First-principles data

the study of doping limits (r2SCAN, against HSE06's band edges) run on Cu3Mg2In3Si4S16 (P-4) finished: p-type Fermi-level pinning energy above the valence-band maximum = 0.77 eV, E_CBM − E_pin for n-type doping = 1.11 eV, lesser of the p-type doping limit above E_V and the n-type doping limit below E_C = 0.77 eV
the study of doping limits (r2SCAN, against HSE06's band edges) run on MgSi2B12 (Pnma) finished: p-type Fermi-level pinning energy above the valence-band maximum = 0.07 eV, E_CBM − E_pin for n-type doping = 0.56 eV, lesser of the p-type doping limit above E_V and the n-type doping limit below E_C = 0.07 eV
the study of doping limits (r2SCAN, against HSE06's band edges) run on ilmenite-type MgSnO3 (R-3) finished: p-type Fermi-level pinning energy above the valence-band maximum = 2.02 eV, E_CBM − E_pin for n-type doping = 0.07 eV
the study of doping limits (r2SCAN, against HSE06's band edges) run on half-Heusler TiPtGe finished: p-type Fermi-level pinning energy above the valence-band maximum = -0.31 eV, E_CBM − E_pin for n-type doping = 0.02 eV
the study of doping limits (r2SCAN+rVV10, against HSE06's band edges) run on Hf2GeAsS4 (P-3m1) finished: p-type Fermi-level pinning energy above the valence-band maximum = -0.09 eV, E_CBM − E_pin for n-type doping = -0.48 eV
the study of doping limits (r2SCAN, against HSE06's band edges) run on In2(CN2)3 (R-3c) finished: p-type Fermi-level pinning energy above the valence-band maximum = 1.37 eV, E_CBM − E_pin for n-type doping = -0.36 eV
the study of doping limits (r2SCAN+rVV10, against HSE06's band edges) run on Mg3TeSe2 (Cmcm) finished: p-type Fermi-level pinning energy above the valence-band maximum = -0.16 eV, E_CBM − E_pin for n-type doping = 0.01 eV, larger of the n-type and p-type doping limits = 0.01 eV
the study of doping limits (r2SCAN, against HSE06's band edges) run on SnGe2O6 (P4_2/mnm) finished: p-type Fermi-level pinning energy above the valence-band maximum = 0.65 eV
the study of doping limits (r2SCAN+rVV10, against HSE06's band edges) run on RbGaGe4Se10 (Pc) finished: p-type Fermi-level pinning energy above the valence-band maximum = 0.58 eV
the study of doping limits (r2SCAN, against HSE06's band edges) run on Ge2SiP4 (I-42m) finished: p-type Fermi-level pinning energy above the valence-band maximum = 0.01 eV, E_CBM − E_pin for n-type doping = -1.46 eV
the study of doping limits (r2SCAN+rVV10, against HSE06's band edges) run on sulvanite-type Cu3TaSe4 (P-43m) finished: p-type Fermi-level pinning energy above the valence-band maximum = -0.40 eV, E_CBM − E_pin for n-type doping = 0.69 eV, larger of the n-type and p-type doping limits = 0.69 eV
the study of doping limits (r2SCAN, against HSE06's band edges) run on α-NaFeO2-type SrHfN2 (R-3m) finished: p-type Fermi-level pinning energy above the valence-band maximum = 0.50 eV, E_CBM − E_pin for n-type doping = -1.05 eV
the study of doping limits (r2SCAN, against HSE06's band edges) run on Ca3In4Ga2As6 (C2/m) finished: p-type Fermi-level pinning energy above the valence-band maximum = -1.18 eV, E_CBM − E_pin for n-type doping = -0.15 eV
the study of doping limits (r2SCAN, against HSE06's band edges) run on LiAg3Mg4Zn4Al4O16 (P1) finished: p-type Fermi-level pinning energy above the valence-band maximum = 1.02 eV, E_CBM − E_pin for n-type doping = 1.14 eV, lesser of the p-type doping limit above E_V and the n-type doping limit below E_C = 1.02 eV
the study of doping limits (r2SCAN+rVV10, against HSE06's band edges) run on YAlTe3 (Cmc2_1) finished: p-type Fermi-level pinning energy above the valence-band maximum = -0.05 eV, E_CBM − E_pin for n-type doping = -0.17 eV, lesser of the p-type doping limit above E_V and the n-type doping limit below E_C = -0.17 eV
the study of doping limits (r2SCAN+rVV10, against HSE06's band edges) run on WB2S4 (P3m1) finished: p-type Fermi-level pinning energy above the valence-band maximum = -1.41 eV, E_CBM − E_pin for n-type doping = -0.21 eV, larger of the n-type and p-type doping limits = -0.21 eV